A 2D form of PtSnS2Se2 (Pm) (3-layer stack) was studied in HSE, where its theoretical band gap equals 1.2 eV. F_O in ReBaO3 (Pm-3m) (sublattice concentration 1/24) was studied in GGA-PBE, where its density of states within about 0.4 eV of the Fermi level equals 0.569 states/eV per atom. The (11-20) surface of CoRu (R-3m) (5.2 Å thick film) was studied in GGA-PBEsol (remark: not the ground state; doubtful), where its magnetic moment equals 0.7 μB per atom. Within GGA-PBE, Zn_Ga in ordered In0.5Ga0.5AlO3 (R3) (sublattice concentration 1/4) is found to have a largest spin moment on one atom of 0.114 μB.